(100)-oriented TiSi2-type TiGe2 surface, thickness t = 3.7 Å by SevenNet-0 (machine-learned potential) → surface energy σ 1.05 J/m²
PdAu in R-3m, neutral Pd vacancy, 32-atom supercell under +0.75% (0001) biaxial strain ({111} of the parent cubic lattice) by GGA-PBEsol (remark: doubtful: the average over energy may be far from the value at the Fermi level itself, and can even change the other way) → DOS near EF (about ±0.4 eV) 0.681 states/eV per atom
(110)-oriented rock-salt EuO surface, thickness t = 5.3 Å by r2SCAN meta-GGA → largest on-site spin moment 6.701 μB
La2BiAlO6 in R-3 by MACE-MPA-0 (machine-learned potential) → elastic modulus C44 27.94 GPa, Hill-averaged Poisson ratio 0.370, polycrystalline longitudinal elastic wave velocity vl 4.958 km/s, vt (polycrystal) 2.252 km/s, Debye temperature from elastic wave velocities 313.4 K
Ni2SeTe in R3m, sheet, 2 layers by PBE+D3(BJ) → DOS near EF (about ±0.2 eV) 0.801 states/eV per atom
GeSi2O6 in C2, substitutional Bi on the Ge site, 1 out of 4 by GGA-PBEsol → total spin magnetic moment of the cell 1 μB, largest on-site spin moment 0.147 μB
(11-20)-oriented CdZnO2 surface in R3m, thickness t = 3.4 Å by PBE+D3(BJ) (remark: doubtful: it includes the strain energy of another functional's geometry) → surface energy σ 0.75 J/m²
TiPtSTe3 in Pm, sheet, 2 layers by DFT-LDA → calculated band gap 0.00 eV
(010)-oriented SiO2 surface in Pna2_1, thickness t = 10.7 Å by DFT-LDA → calculated band gap 4.32 eV [measured: bulk SiO2 (quartz, P3121): band gap = 9.0 eV (approximate)]
VCoSi in F-43m, (110) surface, 3.8 Å film by GGA-PBE → work function 4.37 eV
K2ZrWO6 in P4/mmm, substitutional Sb on the Zr site, 1 out of 4 by GGA-PBEsol → DOS near EF (about ±0.4 eV) 0.030 states/eV per atom
(010)-oriented HfZrPdPtSi2 surface in Pmc2_1, thickness t = 15.1 Å by GGA-PBEsol → calculated band gap 0.00 eV